DFT results

crystal & space group & system & functional & shortest Cl-Au distance [Å] & distance of Cl from the nearest ideal Au site [Å] \\
\hline
Au & Fm$\bar{3}$m & chlorine at an interstitial site, most favorable position, Cl 4-fold coordinated by Au & r²SCAN & 2.40 & 1.79 \\